Calculated properties

InAlSeS in Pnma | rev-vdW-DF2 | average electron effective mass: 0.24 mₑ
ordered Zr0.8Ti0.2C in R-3m, rhombohedral, neutral titanium on the zirconium site (Ti_{Zr}) (site 1 of 2), 30-atom supercell, elemental reference states | DFT (LDA) (remark: doubtful: it includes the strain energy of another functional's geometry) | defect formation energy: 0.73 eV
ZrCo2P2 in P-3m1 | SevenNet-l3i5 (machine-learned potential) | shear modulus (VRH average): 57.14 GPa | Young's modulus (Voigt–Reuss–Hill average): 154.3 GPa | c11: 229.1 GPa | c12: 124.3 GPa | c13: 132.9 GPa | c33: 333.5 GPa
Nb4Mo5 in P-3m1, trigonal, neutral molybdenum vacancy defect (Vac_{Mo}) (next to 1 Mo and 7 Nb), 36-atom simulation cell, Nb-rich chemical potentials | PET-OMAD-S (machine-learned potential) | defect formation energy: 2.68 eV
LiSeAsS in Cm | PET-OMat-S+D3(BJ) (machine-learned potential) | V/N: 19.3 Å^3/atom
FrMnBr3 in P63/mmc, S substituting for Br, 1 in 18 | MS0 (remark: not the ground state; doubtful: it includes the strain energy of another functional's geometry) | substitution energy: 1.62 eV
Sc2S3 in Fddd, orthorhombic | TPSS | theoretical largest E_g near the Fermi energy: 1.122 eV | theoretical E_LUMO − E_HOMO: 1.122 eV [expt.: band gap = 2.78 eV]
Co7NiB8 in Pm, monoclinic, neutral oxygen interstitial (O_{i}), cell size N_atoms = 32 | DFT-PBEsol (remark: doubtful: the average over energy may be far from the value at the Fermi level itself, and can even change the other way) | mean density of states in a window of roughly ±0.4 eV centred on E_F: 0.391 states/eV per atom
Pt3TeSSe4 in P3m1, trigonal, neutral sulfur vacancy defect (Vac_{S}), cell size N_atoms = 36 | HSE06+D3(BJ) | mean density of states in a window of roughly ±0.4 eV centred on E_F: 0.167 states/eV per atom
LaAlWO6 (11-20) surface in P312, trigonal, film thickness 5.1 Å | r2SCAN+D3(BJ) | surface energy γ: 1.15 J/m2
Mo3CoNi2Si3 in Imm2, (010) surface, 4.0 Å film | DFT-r2SCAN | mean nearest-neighbor separation: 2.307 Å | film thickness (nucleus to nucleus): 2.425 Å | closest atom–atom distance: 2.284 Å
cuprite (Cu2O), (311)-oriented surface, film thickness 3.8 Å | DFT-r2SCAN | surface energy γ: 0.94 J/m2
ordered ZnSe0.5Te0.5 in Cm, monoclinic | Stillinger-Weber (force field) (remark: without LO-TO splitting) | highest-frequency Γ mode without LO–TO splitting: 319 cm⁻¹
AuAg6Zn2 (110) surface in C2/m, monoclinic, film thickness 11.4 Å | DFT (LDA) | E_vac − E_F: 4.37 eV
CoPt2Cu in P4/mmm, (110) surface, 3.8 Å film | DFT-r2SCAN | surface energy γ: 2.14 J/m2
NbRh2Cu in P4/mmm, neutral Nb-on-Cu antisite, 32-atom cell | DFT-r2SCAN | mean outward NN displacement Δr around the defect: 0.049 Å | largest host-atom relaxation distance: 0.054 Å
Tb2CoGa8 in P4/mmm, tetragonal | DFT-PBEsol (remark: not the ground state) | mean density of states in a window of roughly ±0.4 eV centred on E_F: 1.235 states/eV per atom | spin polarization near E_F: -74.24 % | largest on-site spin moment: 5.897 Bohr magnetons
Mg4Sc3TiRh4Pt4 in P-42m, tetragonal | DFT-PBEsol | theoretical E_gap: 0.00 eV
KVS2O8 in R-3, rhombohedral, fluorine incorporated on the oxygen sublattice (F_{O}) (4-fold site), sublattice concentration 1/32 | SCAN+rVV10 | net magnetic moment of the simulation cell (spin only): 9 Bohr magnetons | largest on-site spin moment: 2.145 Bohr magnetons
Y2Sc3AlN6 in C2, monoclinic | DFT-HSE06 | theoretical largest E_g near the Fermi energy: 1.367 eV | theoretical E_LUMO − E_HOMO: 1.367 eV
ZrNb2WN4 in P3m1, (11-20) surface, 5.9 Å film | DFT-r2SCAN | mean nearest-neighbor separation: 2.059 Å | film thickness (nucleus to nucleus): 4.649 Å | closest atom–atom distance: 1.987 Å
Sc5Co4Sn in P4/mmm | DFT-r2SCAN (remark: doubtful: it relaxed to a cell whose proportions differ from the given one's by over 8%) | c13: 63.20 GPa | c33: 152.8 GPa | c44: 60.00 GPa | largest on-site spin moment: 1.339 Bohr magnetons | Poisson's ratio (Voigt–Reuss–Hill average): 0.246 | longitudinal sound velocity v_l (polycrystalline): 5.457 km s⁻¹
In3Bi3Te5Se in Cm, monoclinic | DFT-HSE06 (remark: doubtful: the k-mesh, or the interpolation on it, may be too coarse) | mixing energy relative to InBiTe2 and InBiSe2 in the R3m structure: 8.282 meV/atom
Sr3MgV2O9 in P-3m1, trigonal, molybdenum incorporated on the vanadium sublattice (Mo_{V}), sublattice concentration 1/6 | DFT-PBEsol | net magnetic moment of the simulation cell (spin only): 0.922 Bohr magnetons | largest on-site spin moment: 0.166 Bohr magnetons